Calculations on a (011) slab of CaYCuS3 (calcium yttrium copper sulfide) (Cmcm, No. 63) (Cu-terminated, with S beneath, from the bulk band edges) with HSE06 yield an ionization energy of 6.42 eV.

With HSE06, we obtain for a chemically disordered alloy of GdTi0.5Mn0.5O3 (Pnma, No. 62) a calculated band gap of 1.15 eV.

Calculations on a P interstitial in polar orthorhombic hafnium dioxide (Pca21, No. 29) (growth conditions most conducive to defect formation) with r²SCAN with HSE06 band edges yield a formation energy with Fermi level at valence band top (charge +5) of -8.88 eV, a formation energy with Fermi level at valence band top (charge +3) of -4.25 eV, a formation energy with Fermi level at valence band top (charge +2) of -0.07 eV, a formation energy with Fermi level at valence band top (charge +1) of 2.62 eV, a formation energy with Fermi level at valence band top (charge 0) of 6.76 eV and a formation energy with Fermi level at valence band top (charge -1) of 10.07 eV.

Calculations on mixed-valence perovskite CsAuI3 (001) (terminated by a half layer of Cs, with I beneath) with r²SCAN+rVV10 yield a tensile surface stress averaged over directions of -0.1 N/m.

Calculations on the (101) surface of CuSnIrS4 (Imma) (ending in Cu over 2 S) with r2SCAN yield a work function of 6.00 eV.

With r²SCAN on a learned potential's paths, we obtain for Cu_i diffusion in Cu3Sn intermetallic (P63/mmc, No. 194) (path: the easiest that leads in all three directions) a migration barrier in all three directions of 0.34 eV.

Calculations on the (001) surface of Ba2SiSe4 (P21/m) (ending in Ba over Se, from the bulk band edges) with r²SCAN+rVV10 yield an electron affinity of 1.63 eV.

Calculations on N on O's site in RbZr2(PO4)3 (R-3c) (site 36f at 0.05 0.21 0.2) with HSE06 yield a transition level above valence band (+1/0) of 1.59 eV, a transition level below conduction band (+1/0) of 4.73 eV, a transition level above valence band (0/-1) of 2.60 eV and a transition level below conduction band (0/-1) of 3.73 eV.

With HSE06, we obtain for a (10-12) slab of Sr3HfTi2O9 (strontium hafnium titanium oxide) (P-3m1, No. 164) (terminated by a half layer of O, with Sr3HfTi2O3 beneath, from the bulk band edges) an electron affinity of 3.29 eV.

Calculations on interstitial Mg in dimagnesium diborate (P-1, No. 2) with r²SCAN with HSE06 band edges yield a unpaired electrons (charge +2) of 0.00, a unpaired electrons (charge +1) of 1 and a unpaired electrons (charge 0) of 0.00.

With r2SCAN, we obtain for a (10-10) slab of Hf3Cu4Si2 (hafnium copper silicide) (P-62m, No. 189) (terminated by a half layer of Cu, with Si beneath and, on the other side, terminated by a half layer of Cu, with HfCu2 beneath) a mean surface energy of 2.30 J/m² and a mean tensile surface stress averaged over directions of 1.8 N/m.

Calculations on AlGeO3 (0001) (P-31m, No. 162) (Ge-terminated, with 3 O beneath, from the bulk band edges) with HSE06 yield an electron affinity of 1.80 eV.

Calculations on a (001) slab of SrTm2O4 (strontium thulium oxide) (Pnma, No. 62) (O-terminated, with O and Sr beneath, from the bulk band edges) with r2SCAN (remark: 4f levels left out) yield an ionization energy of 5.63 eV.

With r²SCAN+rVV10, we obtain for platinum(IV) selenide (0001) (R-3m, No. 166) (Se-terminated, with Pt, Se and Se beneath) an outer atoms move out from slab middle (Se) of -0.02 Å.

Calculations on the (001) surface of MgCl2·H2O (Pnma) (ending in H over O) with r²SCAN+rVV10 yield a calculated gap at face of 6.07 eV.

Calculations on Ba on Rb's site in RbCu2VS4 (Ama2) (in the growth that favours it most) with r²SCAN with HSE06 band edges (remark: further charges may be stable) yield a formation energy with Fermi level in mid gap of 0.06 eV.